First-principles data

formula	case	method	remark	Zn 2p core-level shift (CLS) from the mean Zn binding energy in the pristine film [eV]
am-InGaZnO4	Zn atom (neighbours O at 1.96, 2.08 and 2.12 Å; H at 1.62 Å; nearest metal Zn at 2.88 Å; 1.62 Å from the defect) at an O vacancy holding one H (charge -1; as H on metal; the missing O was bonded to 1 In, 1 Ga and 1 Zn; nearest metals Ga at 1.4 Å, In at 1.7 Å, Zn at 2.2 Å, Zn at 3.3 Å and In at 3.5 Å)	HSE06 ΔSCF on r2SCAN geometries	not checked against measurements; a learned potential made the glass; metals trap two of the electrons, and in HSE06 such forms are almost never as stable as charge +1; without the cell's charged background, about 0.2 eV higher per unit of positive charge	0.01